DFT results

## 4H-SiC, interstitial hydrogen atom complexed with magnesium at the silicon position, 4H polytype, charge 0, spin 1/2, on the quasi-cubic site of Si, about C1 symmetry, nucleus: Si with 4 C at 1.85 to 1.89 Å, 1.85 Å from the atom with the most spin, the lower in isotropic coupling's size of 2 such
r2SCAN on HSE06 geometries results
remark: the isotropic part lacks core polarization
isotropic ²⁹Si hyperfine coupling a: 22.9 MHz
axial ²⁹Si hyperfine coupling b (A∥ = a + 2b): -0.32 MHz

## Si-I, substitutional cobalt dopant, charge -1, spin 1, about Cs symmetry, nucleus: Si with 1 Co at 2.31 Å and 3 Si at 2.33 to 2.38 Å, 2.31 Å from the atom with the most spin, mean of 2 alike
HSE results
remark: the isotropic part lacks core polarization
isotropic ²⁹Si hyperfine coupling a: 14.8 MHz
axial ²⁹Si hyperfine coupling b (A∥ = a + 2b): 2.03 MHz